## (100) LaZnRhGe2 surface (I-4m2), film thickness 8.3 Å
HSE results
remark: doubtful: it includes the strain energy of another functional's geometry
surface energy per unit area: 1.28 J m⁻²

## (110) Mg5Hf3 surface (P4/mmm), film thickness 8.8 Å
HSE results
remark: doubtful: it includes the strain energy of another functional's geometry
surface energy per unit area: 1.22 J m⁻²

## (110) TaNb2W8 surface (C2/m), film thickness 9.3 Å
HSEsol results
remark: doubtful: it includes the strain energy of another functional's geometry
surface energy per unit area: 4.29 J m⁻²

## CoPt (P4/nmm), (110) surface, 7.6 Å film
HSE results
remark: doubtful: it includes the strain energy of another functional's geometry
surface energy per unit area: 1.43 J m⁻²